First-principles data

1. cubic In$_2$O$_3$(110) covered by MgCu2-type ScNi$_2$(110): r²SCAN+rVV10 with HSE06 band edges (remark: this method failed a lab check: a barrier's change between two metals on one substrate) electron barrier -0.36 eV, hole barrier 2.96 eV
2. crystalline Ru on amorphous HfSiO4 with 4.5 O/nm² between them: r2SCAN (remark: a learned potential made the glass) work function of the parted electrode 5.630 eV, unrelaxed work of separation 1.062 J/m²